1. ScCo2Si2 (I4/mmm), Pt substituting for Co, 1 in 10: GGA-PBEsol near-Fermi-level density of states (DOS, window half-width ≈ 0.4 eV) 0.556 states/eV per atom
2. MgSn₃O₄, 2D form: HSE computed band gap E_g 3.4 eV
3. PdAu4 (C2/m): GGA-PBEsol ΔE_f -0.1 eV per atom
4. SiSn (Pmm2, #25), (100) slab, 14.7 Å slab, dangling bonds saturated with H: PET-OMat-S (machine-learned potential) surface energy referenced to the bulk and molecular H₂ 0.122 J m-2
5. Hg2MgS2Se (I-4m2), (100) surface, 8.4 Å film: PW91 E_vac − E_VBM 5.7 eV
6. scheelite-type LuVO₄ (I4₁/a, #88): GGA-PBE static relative permittivity 18
7. Sc₂ZnPb (P4/mmm, #123), (110) slab, t_film = 9.8 Å: GGA-PBEsol γ_surf 1.0 J m-2
8. Mo₃WS₄Te₄, 2D form: GGA-PBE computed band gap E_g 1.1 eV